DFT results

Sn3Ge2SiN8 (C2/m), -1% uniaxial strain along [001]
functional: PBEsol
E$_{strain}$: 1.209 meV atom⁻¹
σ (uniaxial, tension positive): -3.338 GPa

CdMgO$_3$Zn (Cm), sheared by +3% between the [010] and [001] axes
functional: PBEsol+U
E$_{strain}$: 2.033 meV atom⁻¹
shear stress τ: 1.707 GPa

GaIn$_5$N$_6$ (Cm), +1.6% axial strain along [001] at fixed cross-section
functional: GFN1-xTB (tight binding)
E$_{strain}$: 1.542 meV atom⁻¹
σ (uniaxial, tension positive): 1.860 GPa

LuPdIn (P-62m), -1% biaxial strain in the (0001) plane
functional: r2SCAN
remark: doubtful
E$_{strain}$: 2.112 meV atom⁻¹

HfO$_8$Zr$_3$ (C222), +3% (100) biaxial strain, out-of-plane dimension fixed
functional: MACE-MPA-0 (machine-learned potential)
E$_{strain}$: 26.48 meV atom⁻¹
⟨σ$_∥$⟩ (tension positive): 9.114 GPa

HgZnSe2 (P3m1), +2% uniaxial strain along [0001], other dimensions held
functional: Stillinger-Weber (force field)
E$_{strain}$: 2.660 meV atom⁻¹
σ (uniaxial, tension positive): 1.701 GPa

Al$_2$GaP$_3$ (Cc), +3% (001) biaxial strain, out-of-plane dimension fixed
functional: PET-MAD-S 1.6 (machine-learned potential)
E$_{strain}$: 21.33 meV atom⁻¹
⟨σ$_∥$⟩ (tension positive): 5.270 GPa

Si$_2$TaTi (P$\bar{6}$m2), sheared by +2.25% between the [11$\bar{2}$0] and [0001] axes
functional: PET-OMAD-S (machine-learned potential)
E$_{strain}$: 3.594 meV atom⁻¹
shear stress τ: 3.377 GPa

Ge$_3$N$_2$P$_2$ (Pm), (001) plane strained biaxially by +1%
functional: PBE
remark: doubtful
E$_{strain}$: 1.799 meV atom⁻¹

AlCu (P-6m2), +2% uniaxial strain along [1-100], other dimensions held
functional: EAM (force field)
E$_{strain}$: 3.413 meV atom⁻¹
σ (uniaxial, tension positive): 4.027 GPa

ZrTi2PdSi4 (Pm), -1.5% uniaxial strain along [010]
functional: PET-MAD-S 1.6 (machine-learned potential)
E$_{strain}$: 1.703 meV atom⁻¹
σ (uniaxial, tension positive): -2.335 GPa

S$_5$TeZn$_6$ (Cm), +1% [100] uniaxial strain
functional: PET-OMAD-S (machine-learned potential)
E$_{strain}$: 0.513 meV atom⁻¹
σ (uniaxial, tension positive): 0.831 GPa

TiVSi4 (Amm2), +1.5% uniaxial strain along [001]
functional: PET-OMat-S (machine-learned potential)
E$_{strain}$: 1.611 meV atom⁻¹
σ (uniaxial, tension positive): 2.449 GPa

B$_2$FeNi$_3$ (Fmm2), (100) plane strained biaxially by -0.75%
functional: PET-OMat-S (machine-learned potential)
E$_{strain}$: 1.225 meV atom⁻¹
⟨σ$_∥$⟩ (tension positive): -3.042 GPa

wurtzite gallium arsenide, (0001) plane strained biaxially by -2.4%
functional: Tersoff (force field)
E$_{strain}$: 11.74 meV atom⁻¹
⟨σ$_∥$⟩ (tension positive): -3.569 GPa

rock-salt sodium bromide, (111) plane strained biaxially by +0.75%
functional: r²SCAN+D3(BJ)
E$_{strain}$: 0.354 meV atom⁻¹
⟨σ$_∥$⟩ (tension positive): 0.305 GPa

Rb2PtI6 (Fm-3m), +1.5% biaxial strain in the (001) plane
functional: r2SCAN
E$_{strain}$: 0.786 meV atom⁻¹
⟨σ$_∥$⟩ (tension positive): 0.200 GPa

tetradymite-type Sb2SeTe2 (R-3m), +1.5% shear strain between [11-20] and [0001]
functional: PBE+D3(BJ)
E$_{strain}$: 0.656 meV atom⁻¹
shear stress τ: 0.472 GPa

GeSi (P$\bar{6}$m2), (10$\bar{1}$0) plane strained biaxially by -1.5%
functional: LDA
E$_{strain}$: 6.206 meV atom⁻¹
⟨σ$_∥$⟩ (tension positive): -3.215 GPa

LiH (lithium hydride) (Fm$\bar{3}$m), +2% axial strain along [111] at fixed cross-section
functional: PBE
E$_{strain}$: 0.851 meV atom⁻¹
σ (uniaxial, tension positive): 1.995 GPa

C$_4$Si$_3$Sn (Amm2), +1.5% [001] uniaxial strain
functional: revPBE
E$_{strain}$: 2.097 meV atom⁻¹
σ (uniaxial, tension positive): 3.834 GPa

In3GaN4 (C2/m), -0.8% biaxial strain in the (001) plane
functional: PBEsol
E$_{strain}$: 1.818 meV atom⁻¹
⟨σ$_∥$⟩ (tension positive): -2.920 GPa

P$_4$S$_5$ (tetraphosphorus pentasulfide) (P2$_1$/m), -0.75% [001] uniaxial strain
functional: rev-vdW-DF2
E$_{strain}$: 0.109 meV atom⁻¹
σ (uniaxial, tension positive): -0.171 GPa

HfZrCN (R3m), -1% biaxial strain in the (0001) plane
functional: PET-OMAD-S (machine-learned potential)
E$_{strain}$: 3.453 meV atom⁻¹
⟨σ$_∥$⟩ (tension positive): -4.644 GPa

C$_{14}$GeSn (P$\bar{4}$m2), (001) plane strained biaxially by +1%
functional: GFN1-xTB (tight binding)
E$_{strain}$: 2.946 meV atom⁻¹
⟨σ$_∥$⟩ (tension positive): 6.405 GPa

Al$_2$GaN$_3$ (P3m1), (11$\bar{2}$0) plane strained biaxially by +1%
functional: PET-OMat-S (machine-learned potential)
E$_{strain}$: 2.798 meV atom⁻¹
⟨σ$_∥$⟩ (tension positive): 4.056 GPa

Mo2C (Pbcn), -1.5% uniaxial strain along [100]
functional: PET-MAD-S 1.6 (machine-learned potential)
E$_{strain}$: 1.657 meV atom⁻¹
σ (uniaxial, tension positive): -3.002 GPa

Bi6Te5Se (P3m1), -2% uniaxial strain along [1-100]
functional: LDA
E$_{strain}$: 2.248 meV atom⁻¹
σ (uniaxial, tension positive): -1.106 GPa

Al$_4$As$_7$Ga$_3$ (R3m), sheared by +0.75% between the [1$\bar{1}$00] and [0001] axes
functional: PET-MAD-S 1.6 (machine-learned potential)
E$_{strain}$: 0.150 meV atom⁻¹
shear stress τ: 0.275 GPa

Ag$_5$CuSn$_2$ (Pmm2), (100) plane strained biaxially by -1%
functional: PET-OMAD-S (machine-learned potential)
E$_{strain}$: 1.065 meV atom⁻¹
⟨σ$_∥$⟩ (tension positive): -1.101 GPa

MoTe$_4$W, atomically thin sheet, under an in-plane biaxial strain of +2%
functional: optB86b-vdW
E$_{strain}$: 9.271 meV atom⁻¹
average in-plane stress (tensile positive): 2.015 N/m

ZrI$_4$ (zirconium tetraiodide) (P$\bar{4}$3m), (001) plane strained biaxially by -1%
functional: CHGNet 0.3.0+D3(BJ) (machine-learned potential)
E$_{strain}$: 0.274 meV atom⁻¹
⟨σ$_∥$⟩ (tension positive): -0.108 GPa